- TlLaS₂ [#166]: PET-MAD-S 1.6 (machine-learned potential) volume 29.4 Å³/atom
- AgKO [#129]: DFT-PBEsol energy of formation -0.49 eV/atom
- Sc₄AsSb₂Bi [#10], -2.4% biaxial strain in the (001) plane: PET-OMAD-S (machine-learned potential) energy relative to the unstrained cell 8.274 meV/atom, mean in-plane stress, positive in tension -2.315 GPa
- VTi₂C₃ [#123]: HISS computed band gap 0.00 eV
- BaAgGe3 [I4mm]: DFT-PBEsol (remark: without LO-TO splitting) top optical phonon 200 cm-1
- Fe2P [I4/mcm]: DFT-HSE06 (remark: doubtful) energy of formation -0.06 eV/atom; vs measured: Fe2P (P-62m): formation enthalpy = -160.3 kJ/mol (298 K, relative to white phosphorus)
- ordered Sc₀.₅In₀.₅N [#166], -1.5% biaxial strain in the (0001) plane: DFT-r2SCAN energy relative to the unstrained cell 8.393 meV/atom, mean in-plane stress, positive in tension -7.247 GPa
- RuAgLiH₆ [#187], on the lattice of LiInRuH6: DFT (LDA) computed band gap 0.00 eV